SnCuBaO4 in #107, at 5 GPa by GGA-PBEsol → volume change -3.534 %
Al3In2NP4 in #160, at 2 GPa by GGA-PBEsol → volume change -2.273 %
ordered Cd0.5Zn0.5Te in #156, at 3 GPa by GGA-PBEsol → volume change -5.699 %
TaBiCa2O6 in #87, at 2 GPa by LDA → volume change -1.307 %
ordered Mg0.6Zn0.4O in #166, at 4 GPa by GGA-PBE → volume change -2.385 %
T′-La2PdO4 in I4/mmm, at 8 GPa by r²SCAN → volume change -5.182 %
ReMo in #156, at 4 GPa by GGA-PBE → volume change -1.378 %
D022 titanium trialuminide, at 1.5 GPa by GGA-PBEsol → volume change -1.300 %
β-tridymite SiO2 in P63/mmc, at 2 GPa by r²SCAN → volume change -1.233 %
PbCdMnFe in #99, at 1.5 GPa by GGA-PBEsol → volume change -1.732 %
Ni6Ge2P in P-62m, at 4 GPa by GGA-PBEsol → volume change -1.891 %
ReWO6 in #123, at 6 GPa by GGA-PBE → volume change -2.382 %